We ran r2SCAN meta-GGA on As substituting for S in Mg4STe3 (space group Pmn21) (1 in 4) and found that its net spin moment of the cell is 1 μB and its largest spin moment on one atom is 0.397 μB.
We ran r2SCAN+rVV10 on a neutral Ni vacancy (V_{Ni}) (site 4 of 4) in AlHf2Ni9 (space group No. 123) (48-atom supercell) and found that its density of states within about 0.4 eV of the Fermi level is 0.633 states/eV per atom.
We ran DFT-LDA on a substitutional Sn impurity at the Ga site (Sn_{Ga}) in CsGaS3 (space group No. 14) (1-in-8 replacement) (remark: doubtful: it includes the strain energy of another functional's geometry) and found that its substitution energy is 2.02 eV.
We ran r2SCAN+rVV10 on As4CdIn4Se (space group No. 160) and found that its volume is 28.2 Å³ per atom.
When a substitutional Sc impurity at the Lu site (Sc_{Lu}) in Au3Lu3Sb4 (space group No. 220) (1-in-12 replacement) is calculated with DD-r2SCANH, the calculated widest gap near the Fermi level is 0.961 eV and the calculated gap between filled and empty levels is 0.961 eV.
We ran DFT-LDA on the (110) surface of MgZrNi2Bi2 (space group I-42d) (8.7 Å film) and found that its electron affinity is 4.18 eV.
When a neutral Hf vacancy (V_{Hf}) (next to 12 Fe, 1 Hf and 3 Mo) in Fe8Hf3Mo (space group No. 8) (36-atom supercell) is calculated with DFT (PBEsol), the density of states within about 0.4 eV of the Fermi level is 1.055 states/eV per atom, the spin polarisation near the Fermi level is -5.35 %, the net spin moment of the cell is 33.66 μB and the largest spin moment on one atom is 1.726 μB.
We ran r2SCAN+D3(BJ)-ATM on the (100) GaIn3P4 surface (space group No. 121) (11.5 Å thick layer) and found that its surface energy is 1.20 J/m².
When the (11-20) CaHSbZn surface (space group No. 166) (4.3 Å thick layer) is calculated with optB88-vdW (remark: doubtful: it includes the strain energy of another functional's geometry), the surface energy is 0.59 J/m².
We ran vdW-DF-cx on a slab cut parallel to the (10-10) plane of MnNi5 (film thickness ca. 7 Å, Miller–Bravais indices {11-20} in the underlying hexagonal lattice) and found that its calculated band gap is 0.00 eV.
We ran WC on the (100) GeIrPd surface (space group No. 129) (9.6 Å thick layer) and found that its density of states within about 0.2 eV of the Fermi level is 0.626 states/eV per atom.
When the (110) surface of Zr3Au (space group P4/mmm) (4.5 Å film) is calculated with DFT (PBEsol), the work function is 4.00 eV.
We ran DFT (PBEsol) on a neutral O vacancy (V_{O}) (3-fold site) in CeC3O6H3 (space group No. 160) (26-atom supercell, elemental reference states) and found that its formation energy is 5.17 eV.
We ran r2SCAN meta-GGA on the (111) L12 Pt3Zr surface (9.2 Å thick layer) and found that its mean distance to the nearest neighbour is 2.752 Å, its distance between the film's outermost nuclei is 6.937 Å and its shortest distance between two atoms is 2.711 Å.
When a substitutional Be impurity at the Cu site (Be_{Cu}) in Al3Cu2 (space group No. 164) (1-in-12 replacement) is calculated with DFT (PBEsol), the density of states within about 0.4 eV of the Fermi level is 0.282 states/eV per atom.
We ran DFT (PBEsol) on Cu2S2SiTe2Zn (space group No. 42) and found that its formation energy is -0.31 eV per atom.
We ran HSE06 hybrid DFT on Y3PO3 (space group P-1) and found that its calculated widest gap near the Fermi level is 2.125 eV and its calculated gap between filled and empty levels is 2.125 eV.
We ran HSEsol on Mg2O7V2 (space group No. 15) and found that its calculated widest gap near the Fermi level is 4.697 eV and its calculated gap between filled and empty levels is 4.697 eV.
We ran SOGGA on GePtTa (space group No. 11) and found that its calculated band gap is 0.00 eV.
We ran r2SCAN meta-GGA on a substitutional Sb impurity at the Zr site (Sb_{Zr}) in O9Pb3TiZr2 (space group No. 38) (1-in-4 replacement) and found that its calculated widest gap near the Fermi level is 2.545 eV and its calculated gap between filled and empty levels is 0.000 eV.
We ran r2SCAN meta-GGA on a slab cut parallel to the (110) plane of MoNb2W (~9 Å thick) and found that its work function is 4.56 eV.
We ran r2SCAN meta-GGA on the (100) GeLaNNi surface (space group No. 129) (7.6 Å thick layer) and found that its density of states within about 0.2 eV of the Fermi level is 0.529 states/eV per atom.
When a neutral Hf vacancy (V_{Hf}) in Hf3PdSb2Zr3 (space group No. 157) (27-atom supercell) is calculated with r2SCAN+rVV10, the density of states within about 0.4 eV of the Fermi level is 0.715 states/eV per atom.
We ran v2-sregTM on the (010) AlAu3In surface (space group No. 11) (4.3 Å thick layer) and found that its work function is 4.39 eV.
We ran r2SCAN meta-GGA on a slab cut parallel to the (010) plane of In3IrRh2 (~13 Å slab cut parallel to {110} of the cubic parent structure, with Ga occupying the outermost In sites) and found that its density of states within about 0.2 eV of the Fermi level is 0.533 states/eV per atom.
When a substitutional Bi impurity at the Se site (Bi_{Se}) in AgIn2PSe2 (space group No. 119) (1-in-10 replacement) is calculated with r2SCAN+D3(BJ)-ATM, the calculated gap between filled and empty levels is 0.137 eV.
We ran PET-OMAD-S (machine-learned potential) on Ge2MoSi2W (space group No. 123) and found that its lowest optical phonon at the zone centre (negative if imaginary) is 129.1 cm⁻¹.
We ran HSE06 hybrid DFT on the (110) CHfN2Zr2 surface (space group No. 139) (4.6 Å thick layer) and found that its calculated band gap is 0.00 eV.
When a substitutional As impurity at the S site (As_{S}) (site 5 of 5) in Cd2Mg2S5Zn (space group No. 44) (1-in-15 replacement) is calculated with DD-r2SCANH (remark: doubtful), the calculated widest gap near the Fermi level is 1.610 eV.
When a neutral Sr vacancy (V_{Sr}) in PPt3Sr (space group No. 12) (30-atom supercell) is calculated with SCAN+rVV10 (remark: doubtful: the cells may differ in a second way, such as a distortion that only some of them made, so their differences needn't come from the stated change), the density of states within about 0.4 eV of the Fermi level is 0.315 states/eV per atom.
When Co10Ni5Pt (space group No. 71) is calculated with MACE-MPA-0 (machine-learned potential), the volume is 11.3 Å³ per atom.
When the (100) SScZr surface (space group No. 129) (7.2 Å thick layer) is calculated with HSE06 hybrid DFT, the calculated band gap is 0.00 eV.